Computed values

NbOsP in F-43m, cubic by HSE06 => calculated band gap E_g 0.88 eV
PdAgN2 in R-3m, rhombohedral by r²SCAN => E_form 1.00 eV/atom
MgHg2S3 in Cc, +3.6% uniaxial strain along [010] by GGA-PBEsol (remark: without LO-TO splitting) => highest-frequency Γ mode without LO–TO splitting 335 cm-1
ZnSc4As4S in R3m, rhombohedral by r2SCAN+rVV10 => cell volume per atom 26.4 Å^3/atom
Y2RuNi in P4/mmm by r²SCAN => lattice parameter a 3.408 angstrom, length of lattice vector c 6.668 angstrom, density ρ 7.239 g/cm³, nearest-neighbor distance averaged over all atoms 2.929 angstrom
Nb2TiMo in Fm-3m, cubic by HSE06 => lowest ω_opt(Γ) (< 0 if imaginary) 136.0 cm-1
Mo3S4Se2 in Cm, monoclinic by rVV10 => electronic density of states near the Fermi level (within about 0.2 eV) 0.455 states/eV per atom, Hill shear modulus 25.12 GPa, modulus of elasticity (Hill average) 63.71 GPa, VRH Poisson's ratio 0.268
SrCu2Ga3 in P6/mmm by GGA-PBEsol => cell volume per atom 17.2 Å^3/atom
Hg2SnSiAs4 in I-4, tetragonal by SCAN (remark: doubtful: it includes the strain energy of another functional's geometry) => E_form -0.02 eV/atom
Rb4SnPbAs4 in I222, orthorhombic by GGA-PBEsol => E_form -0.32 eV/atom
YCuOSe in P4/nmm, at 5 GPa by HSE06 => cell volume per atom 15.6 Å^3/atom
SrPd2GeP in I4mm, tetragonal by HSE06 => E_form -0.88 eV/atom
MgCdZn3Se5 in Imm2, orthorhombic by GGA-PBEsol => cell volume per atom 24.2 Å^3/atom
InGaAl2P4 in P-4m2 by r²SCAN => cell volume per atom 21.6 Å^3/atom
NaPbSb in P63mc by HSE06 (remark: doubtful: the gap is so narrow that the bands may be crossed or inverted) => calculated band gap E_g 0.12 eV
LiLa2AuO2Te2 in P-4m2, tetragonal by HISS+SOC => calculated band gap E_g 2.10 eV
CaSr4 in R-3m, rhombohedral by GGA-PBEsol => E_form 0.01 eV/atom
CdHg2BeS4 in Cm, monoclinic by HSE06 => density ρ 6.028 g/cm³, nearest-neighbor distance averaged over all atoms 2.325 angstrom, lattice parameter a 13.27 angstrom, unit-cell edge length b 3.946 angstrom, length of lattice vector c 6.930 angstrom, β (conventional cell) 98.86 degrees
IrPd3In4 in P4/mmm, tetragonal by PBEsol+SOC => electronic density of states near the Fermi level (within about 0.2 eV) 0.330 states/eV per atom
Sn2Ge9Pb in P3m1, trigonal by optB88-vdW => E_form 0.09 eV/atom
Cs2PtF4Cl2 in I4/mmm, tetragonal, +1% uniaxial strain along [001] by r²SCAN => static dielectric constant κ 6.0
HfGeO4 in I41/amd by GGA-PBEsol => direction-averaged hole mass m_h (harmonic mean) 2.311 m_e, Hill shear modulus 91.61 GPa, modulus of elasticity (Hill average) 240.9 GPa, C11 384.9 GPa, C12 83.35 GPa, C13 143.9 GPa
Mn2AlB2 MAB phase in Cmmm, orthorhombic, +1% biaxial strain in the (001) plane by r²SCAN => maximum first-shell B–neighbour separation r_max 1.754 angstrom, out-of-plane strain normal to (001) -0.383 %
KSrP in F-43m by rSCAN => cell volume per atom 33.8 Å^3/atom